{"compound": "RuNb3", "system": "(010)-oriented film, ~9 Å slab cut parallel to {110} of the cubic parent structure, with V occupying the outermost Nb sites", "method": "DFT-PBEsol", "remark": "doubtful", "average DOS within approximately ±0.2 eV of the Fermi level [states/eV per atom]": 1.126}